Calculated properties

Ca3Pd2 [R-3], neutral Pd_Ca center (10-fold site), 30-site supercell, μ_Ca at the Ca-rich limit by PET-OMat-S (machine-learned potential) → formation energy 2.44 eV
CaPd2O4 [I41/a], neutral V_Ca center, relative to the pure elements, supercell of 28 atoms by AM05 → formation energy 9.06 eV
In8As7Sb [I-42m], neutral As vacancy (site 2 of 3), 32-atom cell, from the pure elements by HSE06 (remark: doubtful: it includes the strain energy of another functional's geometry) → formation energy 3.05 eV
Pd3Ag2Al [C2/m], neutral V_Ag center (site 3 of 3), relative to the pure elements, supercell of 36 atoms by r²SCAN → formation energy 1.33 eV
Ni9Al2Ge [P4/mmm], neutral Al-on-Ni antisite (site 2 of 4), 48-atom cell, from the pure elements by r²SCAN → formation energy -0.77 eV
Na2TiTeO6 [R-3], neutral Te_Ti center, relative to the pure elements, supercell of 40 atoms by r²SCAN → formation energy 8.50 eV
YSc2Rh3 [P4/mmm], neutral V_Rh center (13-fold site), relative to the pure elements, supercell of 24 atoms by optPBE-vdW (remark: doubtful: it includes the strain energy of another functional's geometry) → formation energy 2.10 eV
MgCdZn6Se8 [P-4m2], neutral V_Se center (next to 1 Cd and 3 Zn), relative to the pure elements, supercell of 32 atoms by MACE-MPA-0 (machine-learned potential) → formation energy 3.06 eV
NiAs-type AlP, neutral H_i center, 48-site supercell, μ_P at the P-rich limit by LDA (remark: doubtful: it includes the strain energy of another functional's geometry) → formation energy 0.55 eV
MnPt3O8, neutral O vacancy (next to 3 Pt) in a sheet, 36-atom cell, from the pure elements by PBEsol (remark: not the ground state) → formation energy 1.97 eV
TiAl2Cl8 [C2/c], neutral Al_Ti center, relative to the pure elements, supercell of 44 atoms by HSE06+D3(BJ) (remark: doubtful: it includes the strain energy of another functional's geometry) → formation energy 2.69 eV
Au5SiSb [P4/mmm], neutral Au_Si center, relative to the pure elements, supercell of 28 atoms by PET-OMat-S (machine-learned potential) → formation energy 0.30 eV
HfZr3Zn8 [P3m1], neutral Zr_Zn center (site 1 of 4), relative to the pure elements, supercell of 36 atoms by r²SCAN → formation energy 0.65 eV
Ti3RuCu2 [P4/mmm], neutral V_Ti center (next to 4 Cu and 4 Ru), relative to the pure elements, supercell of 24 atoms by PBEsol → formation energy 2.47 eV
Mg2CdZnO4 [Pm], neutral Mg_Cd center (site 2 of 2), relative to the pure elements, supercell of 32 atoms by r²SCAN (remark: doubtful) → formation energy -3.53 eV
Ba9In4 [P-1], neutral V_In center, 26-site supercell, μ_In at the In-rich limit by BEEF-vdW (remark: doubtful: it includes the strain energy of another functional's geometry) → formation energy 1.26 eV
Th2NAsO [P3m1], neutral V_Th center (next to 1 N and 3 O), relative to the pure elements, supercell of 30 atoms by r²SCAN → formation energy 8.27 eV
Sc6BSe5 [C2/m], neutral V_Se center (site 1 of 3), relative to the pure elements, supercell of 36 atoms by r²SCAN+D3(BJ)-ATM → formation energy 4.53 eV
Ti6Ga2O [Fm-3m], neutral V_O center, relative to the pure elements, supercell of 36 atoms by HSE06 (remark: doubtful: it includes the strain energy of another functional's geometry) → formation energy 6.11 eV
HfNb2VN4 [P3m1], neutral Nb_V center, relative to the pure elements, supercell of 32 atoms by LDA (remark: doubtful: it includes the strain energy of another functional's geometry) → formation energy -0.86 eV
Cd2SSe [Pmm2], neutral V_Se center (site 2 of 2), relative to the pure elements, supercell of 24 atoms by PBEsol → formation energy 2.76 eV
CrTe2I [C2/m], neutral V_Cr center, relative to the pure elements, supercell of 24 atoms by r²SCAN+rVV10 (remark: doubtful: it includes the strain energy of another functional's geometry) → formation energy 2.43 eV
FeAl3Si2 [I4cm], neutral V_Al center (9-fold site), relative to the pure elements, supercell of 24 atoms by mBEEF → formation energy 1.32 eV
In6SSe8 [Cm], neutral V_In center (site 2 of 6), relative to the pure elements, supercell of 45 atoms by N12 (remark: doubtful: it includes the strain energy of another functional's geometry) → formation energy 2.81 eV